Calculated properties

Q: What does PBEsol give for the (10-10) surface of Hf2TiC3 (P-3m1) (8.3 Å film)?
A: The surface energy is 4.19 J/m2.